First-principles data

* H-terminated Si(001)-(2×1) except at the reaction site, reaction Si2H6(g) → SiH3* + SiH3* (dissociative adsorption) at neighbouring atoms of two dimers in one row (bare Ge and bare Ge), lateral cell area of 2.36 nm²: transition-state theory on r²SCAN+rVV10 (remark: this method missed its lab check on barriers) log10 of the rate of crossing the barrier in s⁻¹ (from the gas at 1 Torr, per free site, 400 °C) 1.8, log10 of the rate of crossing the barrier in s⁻¹ (from the gas at 1 Torr, per free site, 600 °C) 1.8, log10 of the rate of crossing the barrier in s⁻¹ (from the gas at 1 Torr, per free site, 800 °C) 1.8, log10 of the rate of crossing the barrier in s⁻¹ (from the gas at 1 Torr, per free site, 1000 °C) 1.9, log10 of the rate constant of crossing the barrier in s⁻¹ (from the adsorbed state, 400 °C) 9.1, log10 of the rate constant of crossing the barrier in s⁻¹ (from the adsorbed state, 600 °C) 9.6
* mono-H-terminated Si(111), one H per top-layer Si, etch step (*Si)2SiF2 + HF(g) → (*Si)SiF3 + *SiH (HF breaking the Si-Si back bond; once the site has reacted with 1 HF), A = 1.15 nm² per surface cell: transition-state theory on r²SCAN+rVV10 (remark: this method missed its lab check on barriers) log10 of the rate of crossing the barrier in s⁻¹ (from the gas at 1 Torr, per free site, 25 °C) -11.4, log10 of the rate of crossing the barrier in s⁻¹ (from the gas at 1 Torr, per free site, 250 °C) -5.5, log10 of the rate of crossing the barrier in s⁻¹ (from the gas at 1 Torr, per free site, 600 °C) -2.2, log10 of the rate constant of crossing the barrier in s⁻¹ (from the adsorbed state, 25 °C) -6.4, log10 of the rate constant of crossing the barrier in s⁻¹ (from the adsorbed state, 250 °C) 1.2
* β-Si3N4(0001), surface coverage 6.0 NH2 nm⁻² and 6.0 NH nm⁻², reaction N-H* + Si2H6 → N-SiH3* + SiH4 (first ligand exchange), lateral cell area of 1.50 nm²: transition-state theory on ωB97M-V//r²SCAN+rVV10 with a CCSD(T) cluster correction (remark: r2SCAN+rVV10 missed its lab check on barriers) log10 of the rate of crossing the barrier in s⁻¹ (from the gas at 1 Torr, per free site, 100 °C) -12.9, log10 of the rate of crossing the barrier in s⁻¹ (from the gas at 1 Torr, per free site, 200 °C) -9.8, log10 of the rate of crossing the barrier in s⁻¹ (from the gas at 1 Torr, per free site, 300 °C) -7.8, log10 of the rate of crossing the barrier in s⁻¹ (from the gas at 1 Torr, per free site, 400 °C) -6.3, log10 of the rate constant of crossing the barrier in s⁻¹ (from the adsorbed state, 100 °C) -6.9, log10 of the rate constant of crossing the barrier in s⁻¹ (from the adsorbed state, 200 °C) -2.8
* clean (10-10) surface of GaN, reaction AsH3(g) → AsH2* + H* (dissociative adsorption; AsH2 goes to the Ga atom and H to the N atom) at two bonded surface atoms (bare Ga and bare N), lateral cell area of 1.32 nm²: transition-state theory on rev-vdW-DF2//r²SCAN+rVV10 (remark: r2SCAN+rVV10 missed its lab check on barriers; a higher saddle may lie on the way) log10 of the rate of crossing the barrier in s⁻¹ (from the gas at 1 Torr, per free site, 700 °C) 2.9, log10 of the rate of crossing the barrier in s⁻¹ (from the gas at 1 Torr, per free site, 900 °C) 3.0, log10 of the rate of crossing the barrier in s⁻¹ (from the gas at 1 Torr, per free site, 1100 °C) 3.1, log10 of the rate constant of crossing the barrier in s⁻¹ (from the adsorbed state, 700 °C) 9.9, log10 of the rate constant of crossing the barrier in s⁻¹ (from the adsorbed state, 900 °C) 10.4, log10 of the rate constant of crossing the barrier in s⁻¹ (from the adsorbed state, 1100 °C) 10.8
* uncovered (010) face of NiSi in the Pnma axis convention where b is the smallest lattice constant, etch step CF4(g) → CF3 (on 1 Ni) + F (on 1 Si) (CF4 breaking its C-F bond), A = 1.13 nm² per surface cell: transition-state theory on rev-vdW-DF2//r²SCAN+rVV10 (remark: not checked against measurements; the surface is metastable, as it has a lower form) log10 of the rate of crossing the barrier in s⁻¹ (from the gas at 1 Torr, per free site, 25 °C) -13.7, log10 of the rate of crossing the barrier in s⁻¹ (from the gas at 1 Torr, per free site, 250 °C) -6.5, log10 of the rate of crossing the barrier in s⁻¹ (from the gas at 1 Torr, per free site, 600 °C) -2.4, log10 of the rate constant of crossing the barrier in s⁻¹ (from the adsorbed state, 25 °C) -5.5
* hydroxylated (101) face of α-cristobalite (SiO2) bearing 4.9 Q³ silanols per nm², etch step (*NH)(*O)2SiF + HF(g) → (*NH)(*O)SiF2 + *OH (HF breaking the Si-O back bond; NH in place of one of the site's O neighbours), 1.63 nm² slab model: transition-state theory on HSE06-D3(BJ)//r²SCAN+rVV10 with a CCSD(T) cluster correction (remark: r2SCAN+rVV10 missed its lab check on barriers) log10 of the rate of crossing the barrier in s⁻¹ (from the gas at 1 Torr, per free site, 25 °C) -15.8, log10 of the rate of crossing the barrier in s⁻¹ (from the gas at 1 Torr, per free site, 250 °C) -8.1, log10 of the rate of crossing the barrier in s⁻¹ (from the gas at 1 Torr, per free site, 600 °C) -3.9, log10 of the rate constant of crossing the barrier in s⁻¹ (from the adsorbed state, 25 °C) -15.5, log10 of the rate constant of crossing the barrier in s⁻¹ (from the adsorbed state, 250 °C) -3.7, log10 of the rate constant of crossing the barrier in s⁻¹ (from the adsorbed state, 600 °C) 2.6
* (0001)-oriented GaN with an otherwise H-terminated surface and one Al in place of the nearest top atom of the same kind that is not bound to the reacting site, reaction NH3(g) + CH3* → NH2* + CH4(g) (exchange with a surface group; the molecule's H atom bonds to the surface group's C atom, and the rest of the molecule stays on the surface) at a surface Ga atom, three-quarters of the surface atoms H-terminated, an adjacent Ga among them, A = 1.05 nm² per cell: transition-state theory on RPBE//r²SCAN+rVV10 (remark: not checked against measurements) log10 of the rate of crossing the barrier in s⁻¹ (from the gas at 1 Torr, per free site, 700 °C) 0.2, log10 of the rate of crossing the barrier in s⁻¹ (from the gas at 1 Torr, per free site, 900 °C) 0.6, log10 of the rate of crossing the barrier in s⁻¹ (from the gas at 1 Torr, per free site, 1100 °C) 0.8, log10 of the rate constant of crossing the barrier in s⁻¹ (from the adsorbed state, 700 °C) 5.9, log10 of the rate constant of crossing the barrier in s⁻¹ (from the adsorbed state, 900 °C) 7.1, log10 of the rate constant of crossing the barrier in s⁻¹ (from the adsorbed state, 1100 °C) 8.0
* mono-H-terminated Ge(100)-(2×1) (one H bonded to each dimer atom), etch step (*Ge)2(*GeH)GeH + H2O(g) → (*Ge)(*GeH)GeH(OH) + *GeH (H2O breaking the Ge-Ge back bond), A = 1.28 nm² per surface cell: transition-state theory on r²SCAN+rVV10 (remark: this method missed its lab check on barriers) log10 of the rate of crossing the barrier in s⁻¹ (from the gas at 1 Torr, per free site, 25 °C) -20.5, log10 of the rate of crossing the barrier in s⁻¹ (from the gas at 1 Torr, per free site, 250 °C) -10.7, log10 of the rate of crossing the barrier in s⁻¹ (from the gas at 1 Torr, per free site, 600 °C) -5.3, log10 of the rate constant of crossing the barrier in s⁻¹ (from the adsorbed state, 25 °C) -15.2, log10 of the rate constant of crossing the barrier in s⁻¹ (from the adsorbed state, 250 °C) -3.9
* hydroxylated rutile SnO2(110) (4.7 terminal OH nm⁻², 4.7 bridging OH nm⁻²), reaction O-GaMe2* + H2O → O-GaMe(OH)* + CH4 (co-reactant's ligand exchange; following O-H* + GaMe3 → O-GaMe2* + CH4; the grafted Ga is bonded to one O and one OH of the surface), lateral cell area of 1.29 nm²: transition-state theory on r²SCAN+rVV10 (remark: this method missed its lab check on barriers; sensitive to the slab's thickness) log10 of the rate of crossing the barrier in s⁻¹ (from the gas at 1 Torr, per free site, 100 °C) -2.8, log10 of the rate of crossing the barrier in s⁻¹ (from the gas at 1 Torr, per free site, 200 °C) -1.6, log10 of the rate of crossing the barrier in s⁻¹ (from the gas at 1 Torr, per free site, 300 °C) -0.8, log10 of the rate of crossing the barrier in s⁻¹ (from the gas at 1 Torr, per free site, 400 °C) -0.2, log10 of the rate constant of crossing the barrier in s⁻¹ (from the adsorbed state, 100 °C) -2.4, log10 of the rate constant of crossing the barrier in s⁻¹ (from the adsorbed state, 200 °C) 0.9
* TiN(111), with a full layer of NH in the places of the next N, reaction N-H* + MoO2Cl2 → N-MoO2Cl* + HCl (first ligand exchange), lateral cell area of 0.93 nm²: transition-state theory on rev-vdW-DF2//r²SCAN+rVV10 (remark: r2SCAN+rVV10 missed its lab check on barriers; a lower path may exist; other bonds change too; the path was followed in a higher electronic state) log10 of the rate of crossing the barrier in s⁻¹ (from the gas at 1 Torr, per free site, 200 °C) -1.7, log10 of the rate of crossing the barrier in s⁻¹ (from the gas at 1 Torr, per free site, 300 °C) -1.3, log10 of the rate of crossing the barrier in s⁻¹ (from the gas at 1 Torr, per free site, 400 °C) -1.0, log10 of the rate constant of crossing the barrier in s⁻¹ (from the adsorbed state, 100 °C) -2.4, log10 of the rate constant of crossing the barrier in s⁻¹ (from the adsorbed state, 200 °C) 0.5, log10 of the rate constant of crossing the barrier in s⁻¹ (from the adsorbed state, 300 °C) 2.4
* clean GaAs(001) β2(2×4), reaction Ga(CH3)3(g) → Ga(CH3)2* + CH3* (dissociative adsorption) at the two atoms of one dimer (bare As and bare As), first-layer dimer, supercell area 2.55 nm²: transition-state theory on r²SCAN+rVV10 (remark: this method missed its lab check on barriers; a barrierless path may exist) log10 of the rate of crossing the barrier in s⁻¹ (from the gas at 1 Torr, per free site, 400 °C) -4.8, log10 of the rate of crossing the barrier in s⁻¹ (from the gas at 1 Torr, per free site, 550 °C) -3.7, log10 of the rate of crossing the barrier in s⁻¹ (from the gas at 1 Torr, per free site, 700 °C) -2.9, log10 of the rate constant of crossing the barrier in s⁻¹ (from the adsorbed state, 400 °C) 3.0, log10 of the rate constant of crossing the barrier in s⁻¹ (from the adsorbed state, 550 °C) 4.8, log10 of the rate constant of crossing the barrier in s⁻¹ (from the adsorbed state, 700 °C) 6.0
* 4H-SiC(000-1) with single-bilayer steps and hydrogen passivation everywhere but the reaction site, reaction N2(g) → N2* (addition to dangling bonds; one N atom bonds to each site) at two neighbouring atoms of a step's edge (bare Si and bare Si), lateral cell area of 2.62 nm²: transition-state theory on rev-vdW-DF2//r²SCAN+rVV10 (remark: r2SCAN+rVV10 missed its lab check on barriers; a spin crossing wasn't calculated; a structure isn't fully relaxed; its electronic state is in doubt) log10 of the rate of crossing the barrier in s⁻¹ (from the gas at 1 Torr, per free site, 1100 °C) 3.6, log10 of the rate of crossing the barrier in s⁻¹ (from the gas at 1 Torr, per free site, 1350 °C) 3.7, log10 of the rate of crossing the barrier in s⁻¹ (from the gas at 1 Torr, per free site, 1600 °C) 3.8
* bare (110) facet of In0.5Ga0.5As, etch step *InCl2 + Cl2(g) → *InCl2-Cl + Cl (on 1 As and 1 In) (Cl2 splitting its Cl-Cl bond; once the site has reacted with 2 Cl2), A = 1.46 nm² per surface cell: transition-state theory on RPBE//r²SCAN+rVV10 (remark: not checked against measurements; a barrierless path may exist; a lower path may exist; a surface atom is also pulled from its site; the alloy is an ordered stand-in; the saddle may be that of another motion) log10 of the rate of crossing the barrier in s⁻¹ (from the gas at 1 Torr, per free site, 600 °C) 0.4
* H-covered AlN(000-1), reaction SiH4(g) + H* → SiH3* + H2(g) (exchange with a surface group; the molecule's H atom bonds to the surface group's H atom, and the rest of the molecule stays on the surface) at a surface N atom, H on three top atoms in four, 1.00 nm² cell: transition-state theory on RPBE//r²SCAN+rVV10 (remark: not checked against measurements) log10 of the rate of crossing the barrier in s⁻¹ (from the gas at 1 Torr, per free site, 1100 °C) -1.5, log10 of the rate of crossing the barrier in s⁻¹ (from the gas at 1 Torr, per free site, 1350 °C) -0.7, log10 of the rate of crossing the barrier in s⁻¹ (from the gas at 1 Torr, per free site, 1600 °C) -0.2
* F-covered monoclinic HfO2(-111), 18.3 F atoms/nm², ligand transfer F* + B(CH3)3 → CH3* + BF(CH3)2, which hands CH3 to a top Hf atom (originally bonded to 5 F and 3 O), A = 1.31 nm² per surface cell: transition-state theory on ωB97M-V//r²SCAN+rVV10 (remark: r2SCAN+rVV10 missed its lab check on barriers; the starting site has a lower form; the surface is metastable, as it has a lower form) log10 of the rate of crossing the barrier in s⁻¹ (from the gas at 1 Torr, per free site, 150 °C) -12.0, log10 of the rate of crossing the barrier in s⁻¹ (from the gas at 1 Torr, per free site, 250 °C) -9.8, log10 of the rate of crossing the barrier in s⁻¹ (from the gas at 1 Torr, per free site, 350 °C) -8.3, log10 of the rate constant of crossing the barrier in s⁻¹ (from the adsorbed state, 150 °C) -5.0, log10 of the rate constant of crossing the barrier in s⁻¹ (from the adsorbed state, 250 °C) -2.0, log10 of the rate constant of crossing the barrier in s⁻¹ (from the adsorbed state, 350 °C) 0.0
* amorphous HfF4, ligand transfer F* + SiHCl(CH3)2 → Cl* + SiHF(CH3)2, which hands Cl to a top Hf atom (originally bonded to 6 F), 1.39 nm² cell: transition-state theory on RPBE//r²SCAN+rVV10 (remark: r2SCAN+rVV10 missed its lab check on barriers; one site of one small amorphous model) log10 of the rate of crossing the barrier in s⁻¹ (from the gas at 1 Torr, per free site, 150 °C) -9.7, log10 of the rate of crossing the barrier in s⁻¹ (from the gas at 1 Torr, per free site, 250 °C) -7.9, log10 of the rate of crossing the barrier in s⁻¹ (from the gas at 1 Torr, per free site, 350 °C) -6.5